DFT results

Task: estimate the r²SCAN ΔSCF on r²SCAN+rVV10 geometries result for a surface Si atom (bonded to 4 O; 2.9 Å below the surface's top heavy atom; one of 4 alike) of (101)-oriented α-cristobalite SiO2 with 4.9 × 10¹⁴ surface F atoms/cm² (remark: its lab check passed, but had no case like this).
Answer: silicon 2p3/2 ionisation energy referred to the vacuum level and calibrated against one measured line 109.77 eV

Task: estimate the PBEsol ΔSCF on r²SCAN+rVV10 geometries result for a Si atom (bonded to H and 3 C) of intact adsorbed SiHMe3 on clean NiSi(010) slab (Miller indices referred to the Pnma cell with b shortest) (coverage 0.89 per nm²) (remark: its lab check passed, but had no case like this; the thin slab distorts; the surface is metastable, as it has a lower form).
Answer: Si 2p3/2 XPS peak position on a Fermi-referenced binding-energy scale calibrated with one measured line 100.41 eV and Si 2p3/2 relative binding energy (substrate line set to zero) 0.64 eV

Task: estimate the r²SCAN ΔSCF on r²SCAN+rVV10 geometries result for a Si atom (in ClH2Si; bonded to 2 H and Cl, and to N of the surface) of reacted SiH2Cl2 (split into ClH4NSi (with NH2 from the slab, with no bond to the surface) and Cl (on Si)) on NH2/H-terminated Si(100)-(2×1) (one of each per dimer, all NH2 on the same side of the dimer row) (coverage 0.85 per nm²) (remark: its lab check passed, but had no case like this; other products may be lower).
Answer: Si 2p3/2 core-electron binding energy (CEBE) from the adsorbate-free substrate's vacuum level on a scale anchored to one measured line 106.16 eV, Si 2p3/2 relative binding energy (substrate line set to zero) 2.92 eV, initial-state term of ΔE_B(Si 2p3/2) relative to the substrate line 0.70 eV and final-state (screening) contribution to the Si 2p3/2 binding energy shift from the substrate line 2.22 eV

Q: What does r²SCAN ΔSCF on r²SCAN+rVV10 geometries give for a surface Si atom (bonded to 3 Co and 3 Si, and to Cl of the adsorbate; level with the adsorbate-free surface's top heavy atom) beside reacted SiH2Cl2 (split into ClH2Si (on Co and Si) and Cl (on Co and Si)) on bare CoSi2(111), ending in a Si-Co-Si trilayer (coverage 0.91 per nm²) (remark: its lab check passed, but had no case like this; other products may be lower)?
A: The Si 2p3/2 XPS peak position on a Fermi-referenced binding-energy scale calibrated with one measured line is 99.62 eV, the Si 2p3/2 relative binding energy (substrate line set to zero) is 0.23 eV, the initial-state term of ΔE_B(Si 2p3/2) relative to the substrate line is 0.31 eV and the final-state (screening) contribution to the Si 2p3/2 binding energy shift from the substrate line is -0.08 eV.

Task: estimate the r²SCAN ΔSCF on r²SCAN+rVV10 geometries result for a surface Si atom (bonded to 3 N, and to C of the adsorbate; 1.8 Å below the adsorbate-free surface's top heavy atom) beside reacted 3-hexyne (inserted into a surface Si-N bond) on amorphous Si3N4 with areal densities of 4.3 × 10¹⁴ NH2/cm² and 4.3 × 10¹⁴ NH/cm² (coverage 0.86 per nm²) (remark: its lab check passed, but had no case like this; one small patch, and a learned potential made the glass; the surface is metastable, as it has a lower form; other products may be lower).
Answer: Si 2p3/2 core-electron binding energy (CEBE) from the adsorbate-free substrate's vacuum level on a scale anchored to one measured line 104.83 eV, Si 2p3/2 relative binding energy (substrate line set to zero) -0.41 eV, initial-state term of ΔE_B(Si 2p3/2) relative to the substrate line -0.32 eV and final-state (screening) contribution to the Si 2p3/2 binding energy shift from the substrate line -0.09 eV